low-density non-crystalline InGaZnO4 (mass density 4.75 g/cm³), O atom (bonded to 1 Ga and 2 Zn; 3.13 Å from the defect) at an O vacancy holding two H (charge 0; as two H on metals; the missing O was bonded to 1 In, 1 Ga and 1 Zn; nearest metals Ga at 2.0 Å, Zn at 2.2 Å, In at 2.2 Å, Ga at 3.0 Å and Zn at 3.7 Å) by r2SCAN (remark: not checked against measurements; a learned potential made the glass; with the core hole its sign may differ) → initial-state contribution to the O 1s binding energy shift from the average over O atoms in the defect-free film 0.00 eV, initial-state chemical shift of the O 1s XPS binding energy from the same atom's defect-free value 0.17 eV